Calculated properties

[GLLB-SC] GeSi5 in #164, +2% uniaxial strain along [0001]: theoretical band gap Eg = 0.59 eV
[HSE] EuGe2P2 in #166: maximum site-projected spin moment = 6.700 μ_B